Task: estimate the r2SCAN+rVV10 result for orthorhombic HfCoP (space group No. 62).
Answer: shear modulus μ 135 GPa and Young's modulus of elasticity 338 GPa

Task: estimate the r2SCAN meta-GGA result for rhombohedral Ca4NiO6 (space group No. 167).
Answer: shear modulus μ 72 GPa and Young's modulus of elasticity 181 GPa

Task: estimate the r2SCAN meta-GGA result for orthorhombic NbPd2 (space group No. 71).
Answer: shear modulus μ 80 GPa and Young's modulus of elasticity 214 GPa

Q: What does r2SCAN+rVV10 give for monoclinic SrY2HfSe6 (space group No. 12)?
A: The shear modulus μ is 20 GPa and the Young's modulus of elasticity is 51 GPa.